Calculated properties

| compound | symmetry | theory | ΔHf [eV atom⁻¹] |
|---|---|---|---|
| CuAlC2O6 | R-3 | LDA | -1.89 |
| RhPt2Te6 | C2/m | PBE | -0.42 |